SnHf<sub>2</sub>Se<sub>6</sub> [P-3m1], +1.5% biaxial strain in the (0001) plane, other dimensions held by HSE06+D3 (remark: without LO-TO splitting) → highest zone-center phonon frequency 265 cm⁻¹
ZnCuY [Cmcm] by HSE06 (remark: doubtful: it includes the strain energy of another functional's geometry) → formation energy -0.32 eV per atom
GaInSb2Te6 [Imm2] by SG4 → density of states within about 0.2 eV of the Fermi level 0.442 states/eV per atom
TiPtCu2 [P4/mmm] by BLYP (remark: without LO-TO splitting) → highest zone-center phonon frequency 201 cm⁻¹
AlV [Cmmm] by PBEsol → bulk modulus 154 GPa
Ru<sub>5</sub>TaSi<sub>4</sub> [P4/mmm], -0.75% biaxial strain in the (110) plane by SevenNet-0 (machine-learned potential) → lowest optical phonon at the zone centre (negative if imaginary) 47.00 cm⁻¹
AgTl<sub>4</sub>Br<sub>3</sub>I<sub>2</sub> [C2/m], on the lattice of Tl4InBr3I2 by r2SCAN → mean distance to the nearest neighbour 3.129 Å, mean distance from the Ag site to its 6 nearest neighbours 3.126 Å
Pt<sub>3</sub>Mo [P6<sub>3</sub>/mmc] by HSE06 → volume 15.0 Å³ per atom
V6IrNi [Pm-3] by rev-vdW-DF2 → density of states within about 0.2 eV of the Fermi level 0.995 states/eV per atom
TaAsO<sub>5</sub> [P4/nmm], -2.4% uniaxial strain along [110] by PBEsol (remark: without LO-TO splitting) → highest zone-center phonon frequency 999 cm⁻¹
Ga<sub>2</sub>InAsSb<sub>2</sub> [P3m1], -4.5% biaxial strain in the (10-10) plane, other dimensions held by rSCAN → density of states within about 0.2 eV of the Fermi level 0.038 states/eV per atom
AlZn<sub>2</sub>BaGe [Imm2] by PET-MAD-S 1.6 (machine-learned potential) → formation energy -0.40 eV per atom
Pt3Au2Cu [P-3m1], -1.5% uniaxial strain along [1-100] by PBEsol (remark: without LO-TO splitting) → highest zone-center phonon frequency 245 cm⁻¹
ordered Sr<sub>1.5</sub>Ca<sub>0.5</sub>NF [R-3m] by r2SCAN → highest zone-centre vibration of the computed cell 481.9 cm⁻¹
Al2CS [P-4m2] by MACE-MPA-0 (machine-learned potential) → elastic constant C44 64.02 GPa, Poisson's ratio (Hill average) 0.283, longitudinal speed of sound in a polycrystal 8.533 km/s, transverse speed of sound in a polycrystal 4.695 km/s, elastic Debye temperature 627.6 K
BiIn<sub>2</sub>SbSe<sub>4</sub> [P2/m] by LDA → lowest optical phonon at the zone centre (negative if imaginary) 46.05 cm⁻¹
InGa4As2Sb3 [Imm2], -1% biaxial strain in the (001) plane by PBEsol → calculated band gap 0.00 eV
AuPdTi<sub>2</sub> [Fm-3m] by r2SCAN → volume 16.4 Å³ per atom
Al<sub>3</sub>IrLa [I4mm] by SevenNet-0 (machine-learned potential) (remark: doubtful: it relaxed to a cell whose proportions differ from the given one's by over 8%) → formation energy -0.76 eV per atom
InS (indium monosulfide) [R3m], -3.6% biaxial strain in the (0001) plane by r²SCAN+D3(BJ) → lattice constant a 3.731 Å, lattice constant c 25.02 Å, density 4.852 g/cm³, mean distance to the nearest neighbour 2.489 Å, shortest distance from S to its first shell of neighbours 2.489 Å, longest distance from S to its first shell of neighbours 2.489 Å [expt.: unstrained InS (Pnnm): density 5.18 g/cm³]
ordered Ga<sub>0.2</sub>In<sub>0.8</sub>As [Imm2] by PBEsol → highest zone-centre vibration of the computed cell 242.3 cm⁻¹
TaRh2Ni [P4/mmm] by r2SCAN → volume 13.7 Å³ per atom
B<sub>4</sub>P<sub>2</sub>AsSb [Pmm2], at 10 GPa by HSE06 → calculated smallest direct gap 1.394 eV
NiHfGe [P6<sub>3</sub>mc] by HSE06 → volume 15.5 Å³ per atom
Hf<sub>3</sub>Te<sub>2</sub>SeH<sub>3</sub>I<sub>3</sub> [Cm] by r2SCAN (remark: doubtful) → mean electron effective mass 0.92 electron masses
SrCu2Si2 [I4/mmm] by HSE06 → calculated band gap 0.00 eV
Au<sub>2</sub>AgTeSe<sub>3</sub>I [Cm], +3% uniaxial strain along [001] by rev-vdW-DF2 (remark: doubtful: it relaxed to a cell whose proportions differ from the given one's by over 8%; without LO-TO splitting) → highest zone-center phonon frequency 203 cm⁻¹
MgCd2Zn4O7 [Cm], +0.5% biaxial strain in the (001) plane by r2SCAN → calculated band gap 1.23 eV
beta-nickel monoaluminide, +1% uniaxial strain along [110] by PET-MAD-S 1.6 (machine-learned potential) → lowest optical phonon at the zone centre (negative if imaginary) 296.2 cm⁻¹
CaMnSiCO6 [R3] by GW (G₀W₀@r²SCAN) → calculated band gap 4.84 eV
NiRhLa<sub>2</sub>B<sub>2</sub>N<sub>2</sub> [P-4m2] by SevenNet-0 (machine-learned potential) → formation energy -1.08 eV per atom
Ga<sub>3</sub>In<sub>2</sub>BAs<sub>6</sub> [Pmm2] by PBE0+SOC → calculated smallest direct gap 1.295 eV